compound, symmetry, case, theory, high-frequency dielectric constant ε_∞ in the independent-particle approximation
Rb₃InV₂O₈, #164, "gap: HSE06, wavelength: 589, thickness: 500", r2SCAN with independent particles and HSE06's gap, 3.38